According to MACE-MPA-0 (machine-learned potential), Pb3ZnS3Se (space group R3m) (remark: doubtful: this method may have relaxed the cell to another structure than the given one; without LO-TO splitting) has a top optical phonon of 261 cm⁻¹.
At the PBEsol+D3(BJ) level, SnMgN2 (space group I-42d) shows a mean electron mass of 0.13 electron masses.
At the GGA-PBEsol level, HfGeO4 (space group I4_1/amd) shows a theoretical band gap of 4.2 eV.
According to DFT-LDA, Au2CuSn (space group P4/mmm) has an energy of formation of 0.0 eV per atom.